Simulation summary

With DFT-PBEsol, we obtain for ordered Cs2SeTe0.5S1.5 [Cc, #9] (P1 order with 38% unlike pairs) (remark: doubtful: a label or description may not fit the structure that was computed) an energy relative to the P1 ordering with 75% unlike pairs of -2.736 meV/atom.
Calculations on As5P3 [P1, #1] (P1 order with 42% unlike pairs) with rVV10 yield an energy relative to the P1 ordering with 75% unlike pairs of -11.40 meV/atom.